Crystal	Space group	Case	Functional	Remark	CQ(⁹¹Zr) [MHz]
monoclinic ZrO2	P21/c	Cl on O's site next to Sc on Zr's site, charge -1, spin 1/2, on the O site with 3 Zr at a mean 2.09 Å, about C1 symmetry, nucleus: Zr with 7 O at 2.07 to 2.28 Å, 3.14 Å from the atom with the most spin	r²SCAN on HSE06 geometries	not checked against measurements	-9.22